Q: What does r²SCAN + SOC give for Tl4HgI6 in #128?
A: The magnitude of the valence-band spin splitting is 0.00 meV, the coefficient α of the SOC-induced valence-band spin splitting is 0.00 eV Å, the conduction band spin-splitting energy is 0.00 meV and the conduction-band spin-splitting coefficient α is 0.00 eV Å.

Task: estimate the r²SCAN + SOC result for BaSrMgAsP in #36.
Answer: magnitude of the valence-band spin splitting 5 meV, coefficient α of the SOC-induced valence-band spin splitting 0.27 eV Å and conduction band spin-splitting energy 0.00 meV

Q: What does r²SCAN + SOC give for Ag6Br5Cl in #156?
A: The magnitude of the valence-band spin splitting is 0.00 meV and the conduction band spin-splitting energy is 0.00 meV.

Q: What does r²SCAN + SOC give for half-Heusler YPdBi?
A: The magnitude of the valence-band spin splitting is 0.00 meV, the conduction band spin-splitting energy is 33 meV and the conduction-band spin-splitting coefficient α is 0.57 eV Å.